{"formula": "RbSrSb", "sg": "Pnma", "xc": "HSE06+D3", "calculated direct band gap [eV]": 2.25, "D_calc [g/cm³]": 4.17}
{"formula": "NbNS", "sg": "Pmmn", "xc": "r2SCAN+rVV10", "formation energy per atom [eV per atom]": -1.06}
{"formula": "BaCuSn2", "sg": "Cmcm", "xc": "DFT (r2SCAN)", "solar absorptivity of a planar surface [%]": 47, "−ε′/ε″ (300 nm)": 0.26, "reflectance (300 nm) [%]": 46, "daylight transmittance at a film thickness of 10 nm [%]": 32, "polarization contrast in reflectance at 300 nm [points]": 8, "ratio of the second-largest to the largest principal plasma energy": 0.96}
{"formula": "Ga3IrS3", "sg": "Cm", "xc": "r2SCAN, of the electrons alone, at long wavelengths", "n_max − n_min": 0.083, "index of refraction": 3.110}
{"formula": "BaI3Br", "sg": "Cm", "xc": "r2SCAN+rVV10", "formation energy per atom [eV per atom]": -1.34}
{"formula": "HfAuBe", "sg": "P-62m", "xc": "DFT (r2SCAN)", "calculated E_gap [eV]": 0.00}
{"formula": "SrInGa", "sg": "P-6m2", "xc": "DFT (r2SCAN)", "atomic volume [Å³ per atom]": 29.2}
{"formula": "Rb2(BF4)(HF2)", "sg": "R3m", "xc": "r2SCAN+rVV10", "D_calc [g/cm³]": 2.91, "E_hull (compound itself excluded from the hull) [meV atom⁻¹]": 63, "atomization energy per atom [eV per atom]": 4.45}
{"formula": "Na4WMo3O14", "sg": "Cmc21", "xc": "r2SCAN+rVV10", "net magnetization [μ_B/atom]": 0.00}
{"formula": "CsIn3", "sg": "I-4m2", "xc": "r2SCAN with independent particles and r2SCAN's gap, at long wavelengths", "long-wavelength birefringence in the independent-particle approximation": 1.373, "independent-particle refractive index in the long-wavelength limit": 6.08}
{"formula": "CaNbVO6", "sg": "P1", "xc": "r2SCAN+rVV10", "net magnetization [μ_B/atom]": 0.00}
{"formula": "Cu2PSe4", "sg": "I-42m", "xc": "DFT (r2SCAN)", "calculated E_gap [eV]": 0.00}
{"formula": "ZrNI", "sg": "Cc", "xc": "r2SCAN+rVV10", "remark": "without LO-TO splitting", "highest Γ-point phonon frequency [cm⁻¹]": 729}
{"formula": "MgCdZnP2", "sg": "P3m1", "xc": "DFT (r2SCAN)", "D_calc [g/cm³]": 4.41, "E_hull (compound itself excluded from the hull) [meV atom⁻¹]": 28, "atomization energy per atom [eV per atom]": 2.61}
{"formula": "RbSbP2Se6", "sg": "P21", "xc": "DFT (r2SCAN)", "maximum longitudinal piezoelectric stress coefficient [C/m2]": 0.29, "piezoelectric charge coefficient d33 along the direction of its maximum [pC/N]": 14.7, "largest g33 over all crystal orientations [mV m/N]": 149.8, "maximum shear piezoelectric coefficient [pC/N]": 23.8, "hydrostatic piezoelectric strain constant [pC/N]": 15.0, "largest squared coupling factor of the longitudinal thickness mode [%]": 4.0}
{"formula": "KAuSe", "sg": "Cmcm", "xc": "DFT (r2SCAN)", "net magnetization [μ_B/atom]": 0.00}
{"formula": "ScVGeH", "sg": "I4/mmm", "xc": "r2SCAN, harmonic", "frequency of the lowest-lying optic mode at the Brillouin-zone centre (r²SCAN, imaginary taken as negative) [cm⁻¹]": 158, "highest optical phonon frequency at the Gamma point calculated with r2SCAN without LO/TO splitting [cm⁻¹]": 1045, "lowest r2SCAN phonon frequency at zone-boundary points q = G/2 (negative if imaginary) [cm⁻¹]": 36, "r2SCAN imaginary soft-mode frequency (most negative value, 0 if none) [cm⁻¹]": 0, "maximum phonon wavenumber at the r2SCAN level [cm⁻¹]": 1045, "⟨ωph⟩ (r2SCAN) [cm⁻¹]": 408}
{"formula": "SbNS2F6", "sg": "C2/m", "xc": "hybrid DFT (HSE06)", "calculated E_gap [eV]": 3.47}
{"formula": "α-YAl3", "xc": "DFT (r2SCAN)", "D_calc [g/cm³]": 3.59, "E_hull (compound itself excluded from the hull) [meV atom⁻¹]": -27, "atomization energy per atom [eV per atom]": 4.19, "Fermi-level density of states [per eV per atom]": 0.34, "measured": "YAl3 (phase not stated): density 3.613 g/cm³ (X-ray density)"}
{"formula": "Te7O12F4", "sg": "C2", "xc": "r2SCAN+rVV10", "remark": "without LO-TO splitting", "highest Γ-point phonon frequency [cm⁻¹]": 793}
{"formula": "Ca2VN3", "sg": "C2/c", "xc": "r2SCAN+rVV10", "D_calc [g/cm³]": 3.47, "E_hull (compound itself excluded from the hull) [meV atom⁻¹]": -143, "atomization energy per atom [eV per atom]": 5.42}
{"formula": "SrInSn2", "sg": "P4/mmm", "xc": "r2SCAN, for the best-conducting or the mean polarisation", "energy of the first plasmon for the polarisation of highest conductivity or averaged over polarisations [eV]": 12.43}
{"formula": "PbGeBr2Cl2", "sg": "P21/m", "xc": "r2SCAN+rVV10", "remark": "without LO-TO splitting", "highest Γ-point phonon frequency [cm⁻¹]": 222}
{"formula": "RbNaTe", "sg": "Pnma", "xc": "DD-r2SCANH with spin-orbit coupling", "DD-r2SCANH minimum direct gap minus fundamental gap [eV]": 0.00}